crystal; symmetry; system; experimental value; method; specific surface energy [J m⁻²]
In₂SiS₃; No. 2; (1 0 0) slab, terminated by In over S; -; r2SCAN+rVV10; 0.3
L21 AlMnPd₂; -; (1 0 0) slab, terminated by a half layer of MnAl over 2 Pd; -; DFT (r2SCAN); 1.9
Mo; Im-3m; (110) surface, ending in Mo over Mo; Mo (bcc, Im-3m): mean surface energy = 2.2 J/m²; DFT (r2SCAN); 3.0
Sn₄Sr; No. 63; (0 1 0) slab, terminated by a half layer of Sn over Sn; -; DFT (r2SCAN); 0.5
TaTi₄C₄; No. 87; (0 0 1) slab, terminated by TaTi4C4 over TaTi4C4; -; DFT (r2SCAN); 1.9
MnCs₄As₂S₈; No. 2; (1̄ 1 1) slab, terminated by S over 2 Cs; -; r2SCAN+rVV10; 0.2
Au₂Ca; No. 74; (1 0 1) slab, terminated by 2 Au over Ca; -; DFT (r2SCAN); 1.0
PdHf₂; No. 139; (0 0 1) slab, terminated by a half layer of Pd over Hf; -; DFT (r2SCAN); 1.8
TmTlSe₂; No. 166; (101̄4) slab, terminated by Se over TlTm; -; r2SCAN+rVV10; 0.5
RuBa₂H₆; No. 225; (1 1 1) slab, terminated by Ba over 3 H; -; DFT (r2SCAN); 0.4
HgHf₂; No. 139; (1 0 3) slab, terminated by HgHf2 over HgHf2; -; DFT (r2SCAN); 1.7
CoBaP₂O₇; No. 2; (0 0 1) slab, terminated by BaO over PO₂; -; r2SCAN+U; 0.7
Zn2HfO4; C2/m; (201) surface, ending in O over Zn; -; DFT (r2SCAN); 1.1
Ag3AsS4; I-42m; (001) surface, ending in half a plane of Ag over 2 S; -; DFT (r2SCAN); 0.3
BiY₃O₃; No. 12; (0 0 1) slab, terminated by Y over O; -; DFT (r2SCAN); 1.0
Ba5Bi2O10; Cc; (010) surface, ending in Ba2O2 over O; -; DFT (r2SCAN); 0.7